Simulation summary

When Ta3Nb2W4 (space group C2/m, monoclinic) is calculated with r2SCAN meta-GGA, the plasma frequency is 6.38 eV, the rms electron group velocity at EF is 5.86 ×10⁵ m/s, the ρ·λ is 7.86 ×10⁻¹⁶ Ω m², the plasma frequency along the direction where it is lowest is 5.55 eV, the maximum plasma frequency is 7.25 eV and the product of bulk resistivity and mean free path (ρ0λ) along the optimal axis is 6.11 ×10⁻¹⁶ Ω m². We ran r2SCAN meta-GGA on LaRhGa2 (space group Cmmm, orthorhombic) and found that its plasma frequency is 4.31 eV, its rms electron group velocity at EF is 4.69 ×10⁵ m/s, its ρ·λ is 13.3 ×10⁻¹⁶ Ω m², its plasma frequency along the direction where it is lowest is 2.96 eV, its maximum plasma frequency is 5.09 eV and its product of bulk resistivity and mean free path (ρ0λ) along the optimal axis is 9.77 ×10⁻¹⁶ Ω m². We ran r2SCAN meta-GGA on Ba2CuZn3Sn4 (space group P-4m2, tetragonal) and found that its plasma frequency is 3.68 eV, its rms electron group velocity at EF is 6.82 ×10⁵ m/s, its ρ·λ is 26.4 ×10⁻¹⁶ Ω m², its plasma frequency along the direction where it is lowest is 2.92 eV, its maximum plasma frequency is 4.01 eV and its product of bulk resistivity and mean free path (ρ0λ) along the optimal axis is 22.4 ×10⁻¹⁶ Ω m². We ran r2SCAN meta-GGA on Fe5Ir3 (space group Cmmm, orthorhombic) and found that its plasma frequency is 4.65 eV, its rms electron group velocity at EF is 6.16 ×10⁵ m/s, its ρ·λ is 17.6 ×10⁻¹⁶ Ω m², its plasma frequency along the direction where it is lowest is 4.46 eV, its maximum plasma frequency is 4.84 eV and its product of bulk resistivity and mean free path (ρ0λ) along the optimal axis is 17.1 ×10⁻¹⁶ Ω m². We ran r²SCAN+rVV10 on CsReCl6 (space group C2/c, monoclinic) and found that its plasma frequency is 0.80 eV, its rms electron group velocity at EF is 1.04 ×10⁵ m/s, its ρ·λ is 85.4 ×10⁻¹⁶ Ω m², its plasma frequency along the direction where it is lowest is 0.39 eV, its maximum plasma frequency is 0.97 eV and its product of bulk resistivity and mean free path (ρ0λ) along the optimal axis is 56.5 ×10⁻¹⁶ Ω m². We ran r2SCAN meta-GGA on La8Co2Pt3 (space group C2/m, monoclinic) and found that its plasma frequency is 2.32 eV, its rms electron group velocity at EF is 2.88 ×10⁵ m/s, its ρ·λ is 28.3 ×10⁻¹⁶ Ω m², its plasma frequency along the direction where it is lowest is 2.14 eV, its maximum plasma frequency is 2.42 eV and its product of bulk resistivity and mean free path (ρ0λ) along the optimal axis is 25.6 ×10⁻¹⁶ Ω m². When Ca2ScPt2 (space group C2/c, monoclinic) is calculated with r2SCAN meta-GGA, the plasma frequency is 2.97 eV, the rms electron group velocity at EF is 3.89 ×10⁵ m/s, the ρ·λ is 23.5 ×10⁻¹⁶ Ω m², the plasma frequency along the direction where it is lowest is 2.44 eV, the maximum plasma frequency is 3.72 eV and the product of bulk resistivity and mean free path (ρ0λ) along the optimal axis is 15.8 ×10⁻¹⁶ Ω m². We ran r2SCAN meta-GGA on SrAu2Ga2Sn (space group P-3m1, trigonal) and found that its plasma frequency is 6.32 eV, its rms electron group velocity at EF is 9.63 ×10⁵ m/s, its ρ·λ is 12.5 ×10⁻¹⁶ Ω m², its plasma frequency along the direction where it is lowest is 3.32 eV, its maximum plasma frequency is 7.38 eV and its product of bulk resistivity and mean free path (ρ0λ) along the optimal axis is 9.42 ×10⁻¹⁶ Ω m². When MgNi3B2 (space group P6422, hexagonal) is calculated with r2SCAN meta-GGA, the plasma frequency is 1.81 eV, the rms electron group velocity at EF is 2.64 ×10⁵ m/s, the ρ·λ is 41.6 ×10⁻¹⁶ Ω m², the plasma frequency along the direction where it is lowest is 1.53 eV, the maximum plasma frequency is 2.27 eV and the product of bulk resistivity and mean free path (ρ0λ) along the optimal axis is 27.0 ×10⁻¹⁶ Ω m². When Ca2NiZn2 (space group Ibam, orthorhombic) is calculated with r2SCAN meta-GGA, the plasma frequency is 2.28 eV, the rms electron group velocity at EF is 3.45 ×10⁵ m/s, the ρ·λ is 35.0 ×10⁻¹⁶ Ω m², the plasma frequency along the direction where it is lowest is 1.89 eV, the maximum plasma frequency is 2.89 eV and the product of bulk resistivity and mean free path (ρ0λ) along the optimal axis is 22.7 ×10⁻¹⁶ Ω m². We ran r2SCAN meta-GGA on TaMn2Pt9 (space group P4/mmm, tetragonal) and found that its plasma frequency is 3.99 eV, its rms electron group velocity at EF is 3.62 ×10⁵ m/s, its ρ·λ is 12.8 ×10⁻¹⁶ Ω m², its plasma frequency along the direction where it is lowest is 3.39 eV, its maximum plasma frequency is 4.26 eV and its product of bulk resistivity and mean free path (ρ0λ) along the optimal axis is 11.5 ×10⁻¹⁶ Ω m². We ran r²SCAN+rVV10 on Ba2LaTe3 (space group P-3m1) and found that its plasma frequency is 2.50 eV, its rms electron group velocity at EF is 5.18 ×10⁵ m/s, its ρ·λ is 41.4 ×10⁻¹⁶ Ω m², its plasma frequency along the direction where it is lowest is 1.38 eV, its maximum plasma frequency is 2.90 eV and its product of bulk resistivity and mean free path (ρ0λ) along the optimal axis is 30.9 ×10⁻¹⁶ Ω m². We ran r2SCAN meta-GGA on RhAuZn (space group P63/mmc) and found that its plasma frequency is 4.13 eV, its rms electron group velocity at EF is 7.90 ×10⁵ m/s, its ρ·λ is 23.1 ×10⁻¹⁶ Ω m², its plasma frequency along the direction where it is lowest is 3.71 eV, its maximum plasma frequency is 4.87 eV and its product of bulk resistivity and mean free path (ρ0λ) along the optimal axis is 16.3 ×10⁻¹⁶ Ω m². When Ti3Mo2Ir (space group Cmmm, orthorhombic) is calculated with r2SCAN meta-GGA, the plasma frequency is 6.16 eV, the rms electron group velocity at EF is 5.15 ×10⁵ m/s, the ρ·λ is 7.16 ×10⁻¹⁶ Ω m², the plasma frequency along the direction where it is lowest is 5.48 eV, the maximum plasma frequency is 7.12 eV and the product of bulk resistivity and mean free path (ρ0λ) along the optimal axis is 5.41 ×10⁻¹⁶ Ω m². We ran r2SCAN meta-GGA on K2PuZrS4 (space group P2/m, monoclinic) and found that its plasma frequency is 1.39 eV, its rms electron group velocity at EF is 2.18 ×10⁵ m/s, its ρ·λ is 62.8 ×10⁻¹⁶ Ω m², its plasma frequency along the direction where it is lowest is 0.14 eV, its maximum plasma frequency is 1.89 eV and its product of bulk resistivity and mean free path (ρ0λ) along the optimal axis is 34.1 ×10⁻¹⁶ Ω m². When Mg2Ag4In (space group P1, triclinic) is calculated with r2SCAN meta-GGA, the plasma frequency is 5.56 eV, the rms electron group velocity at EF is 8.84 ×10⁵ m/s, the ρ·λ is 14.7 ×10⁻¹⁶ Ω m², the plasma frequency along the direction where it is lowest is 5.32 eV, the maximum plasma frequency is 5.76 eV and the product of bulk resistivity and mean free path (ρ0λ) along the optimal axis is 13.9 ×10⁻¹⁶ Ω m². When Mn2Fe21B6 (space group Fm-3m) is calculated with r2SCAN meta-GGA, the plasma frequency is 3.03 eV, the rms electron group velocity at EF is 2.22 ×10⁵ m/s, the ρ·λ is 16.1 ×10⁻¹⁶ Ω m² and the current spin polarization is 75 %. We ran r2SCAN meta-GGA on LaAg2Si2 (space group P4/nmm, tetragonal) and found that its plasma frequency is 4.02 eV, its rms electron group velocity at EF is 6.03 ×10⁵ m/s, its ρ·λ is 19.6 ×10⁻¹⁶ Ω m², its plasma frequency along the direction where it is lowest is 3.37 eV, its maximum plasma frequency is 4.31 eV and its product of bulk resistivity and mean free path (ρ0λ) along the optimal axis is 17.0 ×10⁻¹⁶ Ω m². We ran r²SCAN+rVV10 on La3BiTe2 (space group P-3m1, trigonal) and found that its plasma frequency is 3.65 eV, its rms electron group velocity at EF is 5.78 ×10⁵ m/s, its ρ·λ is 22.2 ×10⁻¹⁶ Ω m², its plasma frequency along the direction where it is lowest is 3.37 eV, its maximum plasma frequency is 3.78 eV and its product of bulk resistivity and mean free path (ρ0λ) along the optimal axis is 20.5 ×10⁻¹⁶ Ω m². We ran r2SCAN meta-GGA on Y4W2Al3C3 (space group C2/c, monoclinic) and found that its plasma frequency is 2.87 eV, its rms electron group velocity at EF is 3.57 ×10⁵ m/s, its ρ·λ is 22.5 ×10⁻¹⁶ Ω m², its plasma frequency along the direction where it is lowest is 1.70 eV, its maximum plasma frequency is 3.45 eV and its product of bulk resistivity and mean free path (ρ0λ) along the optimal axis is 16.2 ×10⁻¹⁶ Ω m². When La2B5 (space group C2/c) is calculated with r2SCAN meta-GGA, the plasma frequency is 1.93 eV, the rms electron group velocity at EF is 2.80 ×10⁵ m/s, the ρ·λ is 41.3 ×10⁻¹⁶ Ω m², the plasma frequency along the direction where it is lowest is 1.68 eV, the maximum plasma frequency is 2.29 eV and the product of bulk resistivity and mean free path (ρ0λ) along the optimal axis is 31.4 ×10⁻¹⁶ Ω m². When V2Fe5 (space group I4/mmm, tetragonal) is calculated with r2SCAN meta-GGA, the plasma frequency is 2.84 eV, the rms electron group velocity at EF is 2.49 ×10⁵ m/s, the ρ·λ is 17.3 ×10⁻¹⁶ Ω m², the plasma frequency along the direction where it is lowest is 0.91 eV, the maximum plasma frequency is 3.41 eV and the product of bulk resistivity and mean free path (ρ0λ) along the optimal axis is 12.1 ×10⁻¹⁶ Ω m². When ThCr2Si2-type BaPd2As2 (space group I4/mmm) is calculated with r2SCAN meta-GGA, the plasma frequency is 4.74 eV, the rms electron group velocity at EF is 6.57 ×10⁵ m/s, the ρ·λ is 14.7 ×10⁻¹⁶ Ω m², the plasma frequency along the direction where it is lowest is 4.29 eV, the maximum plasma frequency is 5.54 eV and the product of bulk resistivity and mean free path (ρ0λ) along the optimal axis is 11.5 ×10⁻¹⁶ Ω m². We ran r2SCAN meta-GGA on CaPtGe3 (space group I4mm) and found that its plasma frequency is 4.70 eV, its rms electron group velocity at EF is 7.62 ×10⁵ m/s, its ρ·λ is 18.0 ×10⁻¹⁶ Ω m², its plasma frequency along the direction where it is lowest is 4.31 eV, its maximum plasma frequency is 4.88 eV and its product of bulk resistivity and mean free path (ρ0λ) along the optimal axis is 17.4 ×10⁻¹⁶ Ω m².